DFT results

reaction Rh(C2H4)2(Cp)* → Rh(cyclo[CCHCHCHCH])(C2H4)2* + H* on Rh(111) precovered with 5.1 O per nm², 1.57 nm² cell by harmonic transition-state theory on optB88-vdW//rev-vdW-DF2 (remark: the same calculation in rev-vdW-DF2 missed its lab check on clean surfaces' barriers; may be too fast, as any rise to the separated fragments isn't counted) -> 200 °C forward rate constant, log10(k/s⁻¹) 8.7, 300 °C forward rate constant, log10(k/s⁻¹) 9.4, 400 °C forward rate constant, log10(k/s⁻¹) 9.8